Calculated properties

indium(III) phosphide, antisite indium on the phosphorus sublattice, spin-polarized, total moment 1 μB at charge state -1 and 0 μB at charge state -2 by HSE (remark: such values missed their lab check) => PL FWHM (0 K, hole capture, initial charge -2) 0.14 eV
α-aluminium oxide, iron interstitial, spin-polarized, total moment 3 μB at charge state +1 and 2 μB at charge state 0 by HISS (remark: such values missed their lab check) => PL FWHM (0 K, hole capture, initial charge 0) 0.79 eV
elemental silicon, substitutional antimony dopant adjacent to a substitutional antimony dopant, spin-polarized, total moment 0 μB at charge state +2 and 1 μB at charge state +1 by HISS (remark: the pair isn't bound at some charges; depends on the cell's size; such values missed their lab check) => emission FWHM at 0 K for electron capture in charge state +2 0.04 eV, PL FWHM (0 K, hole capture, initial charge +1) 0.05 eV
beta-trisilicon tetranitride, hydrogen interstitial adjacent to the nitrogen vacancy, on N bonded to 3 Si at 1.74 Å on average, magnetization 0 μB per cell at charge -2 and 1 μB per cell at charge -3 by r²SCAN (remark: such values missed their lab check) => PL FWHM (0 K, hole capture, initial charge -3) 0.62 eV
wurtzite AlN (P63mc), Ti on Al's site, net spin 0 μB at charge +1 and 1 μB at charge 0 by DD-r2SCAN (remark: such values missed their lab check) => emission FWHM at 0 K for electron capture in charge state +1 0.65 eV, PL FWHM (0 K, hole capture, initial charge 0) 0.63 eV
ordered Hf0.5Zr0.5O2 (Pc, #7), oxygen vacancy adjacent to substitutional silicon on the hafnium site, O site, 2 Hf + 1 Zr neighbours at a mean 2.11 Å, net moment 1 μB at charge +1 and 0 μB at charge 0, metastable form at charge +1 by DD-r2SCAN (remark: it has rearranged away from the named sites; one charge is never the lowest (negative U); the host also self-traps holes; such values missed their lab check) => PL FWHM (0 K, hole capture, initial charge 0) 0.56 eV
beta-gallia, substitutional iridium on the gallium site, on Ga bonded to 6 O at 2.00 Å on average, magnetization 2 μB per cell at charge +2 and 1 μB per cell at charge +1 by HSE (remark: such values missed their lab check) => emission FWHM at 0 K for electron capture in charge state +2 0.51 eV
gallium(III) nitride, gallium vacancy adjacent to substitutional phosphorus on the nitrogen site, spin-polarized, total moment 1 μB at charge state -2 and 0 μB at charge state -3 by DD-r2SCAN (remark: the same atoms are lower as another defect; such values missed their lab check) => PL FWHM (0 K, hole capture, initial charge -3) 0.35 eV
MgO (Fm-3m), Pd on Mg's site, net spin 0 μB at charge +2 and 1 μB at charge +1 by DD-r2SCAN (remark: such values missed their lab check) => PL FWHM (0 K, hole capture, initial charge +1) 0.74 eV
zinc-blende Si0.5Ge0.5 (F-43m, #216), germanium vacancy adjacent to substitutional carbon on the silicon site, chemically ordered alloy, total spin moment of 1 μ_B in the -1 charge state and 0 μ_B in the -2 charge state by DD-r2SCAN (remark: the same atoms are lower as another defect; such values missed their lab check) => PL FWHM (0 K, hole capture, initial charge -2) 0.15 eV
indium gallium zinc oxide (P2/m, #10), substitutional nitrogen on the oxygen site adjacent to substitutional magnesium on the zinc site, cation-ordered structure, O site coordinated by 2 Ga + 2 Zn (mean distance 2.03 Å), total magnetic moment 1 μB for q = 0 and 0 μB for q = -1 by DD-r2SCAN (remark: the pair isn't bound at some charges; such values missed their lab check) => PL FWHM (0 K, hole capture, initial charge -1) 0.50 eV
4H-carborundum, substitutional magnesium on the silicon site adjacent to substitutional boron on the carbon site, on the quasi-cubic site of C and the quasi-cubic site of Si, net spin 1 μB at charge -2 and 0 μB at charge -3 by DD-r2SCAN (remark: the pair isn't bound at some charges; such values missed their lab check) => PL FWHM (0 K, hole capture, initial charge -3) 0.41 eV
rhombohedral LaAlO3 (R-3c), Cu on Al's site, net spin 0 μB at charge +2 and 1 μB at charge +1 by HSE (remark: the spin is unsure; a lower electronic state was found; such values missed their lab check) => emission FWHM at 0 K for electron capture in charge state +2 0.51 eV
bixbyite indium sesquioxide, indium vacancy adjacent to substitutional tin on the indium site, first In site 6-coordinate by O, mean 2.18 Å, second In site 6-coordinate by O, mean 2.19 Å, spin-only moments 2 μB (charge +2) and 1 μB (charge +1) by DD-r2SCAN (remark: such values missed their lab check) => emission FWHM at 0 K for electron capture in charge state +2 0.49 eV
α-quartz SiO2 (P3221), Al on Si's site next to Ge on Si's site, net spin 2 μB at charge +1 and 1 μB at charge 0, in a metastable form at charge +1 by DD-r2SCAN (remark: the pair isn't bound at some charges; such values missed their lab check) => emission FWHM at 0 K for electron capture in charge state +1 0.73 eV
gallium(III) arsenide, substitutional iron on the gallium site, spin-polarized, total moment 5 μB at charge state 0 and 4 μB at charge state -1 by DD-r2SCAN (remark: such values missed their lab check) => emission FWHM at 0 K for electron capture in charge state 0 0.10 eV, PL FWHM (0 K, hole capture, initial charge -1) 0.10 eV
zinc-blende boron monoarsenide, substitutional iron on the boron site, spin-polarized, total moment 5 μB at charge state 0 and 4 μB at charge state -1 by DD-r2SCAN (remark: the spin is unsure; such values missed their lab check) => emission FWHM at 0 K for electron capture in charge state 0 0.09 eV, PL FWHM (0 K, hole capture, initial charge -1) 0.10 eV
hexagonal lanthanum(III) oxide, substitutional copper on the lanthanum site, spin-polarized, total moment 1 μB at charge state -1 and 0 μB at charge state -2 by DD-r2SCAN (remark: it has rearranged away from the named sites; one vibration describes it poorly; the host also self-traps holes; such values missed their lab check) => PL FWHM (0 K, hole capture, initial charge -2) 0.39 eV
disilicon dinitride oxide (Cmc21, #36), substitutional copper on the silicon site, spin-polarized, total moment 1 μB at charge state -2 and 0 μB at charge state -3 by HSE (remark: such values missed their lab check) => PL FWHM (0 K, hole capture, initial charge -3) 0.54 eV
m-zirconium oxide, substitutional copper on the zirconium site, spin-polarized, total moment 1 μB at charge state 0 and 0 μB at charge state -1 by HISS (remark: the spin is unsure; a lower electronic state was found; such values missed their lab check) => emission FWHM at 0 K for electron capture in charge state 0 0.62 eV
monoclinic HfO2 (P21/c), N on O's site next to N on O's site, on the O site with 3 Hf neighbours at a mean 2.08 Å and the O site with 3 Hf neighbours at a mean 2.08 Å, net spin 2 μB at charge +2 and 1 μB at charge +1 by DD-r2SCAN (remark: the spin is unsure; the host also self-traps holes; such values missed their lab check) => PL FWHM (0 K, hole capture, initial charge +1) 0.58 eV